Calculations on a Ga atom (bonded to 4 O; 3.26 Å from the defect) at an O vacancy (charge +2; the missing O was bonded to 2 Ga and 1 Zn; nearest metals Ga at 2.2 Å, Zn at 2.3 Å, Ga at 2.6 Å, Zn at 3.0 Å and Ga at 3.3 Å) in amorphous InGaZnO4 of low density (5.24 g/cm³) with HSE06 on r2SCAN geometries (remark: such values missed their lab check; a learned potential made the glass; the structure isn't a minimum in HSE06; includes a lasting rearrangement of the glass) yield a ⁷¹Ga quadrupolar coupling constant C_Q of 12.8 MHz.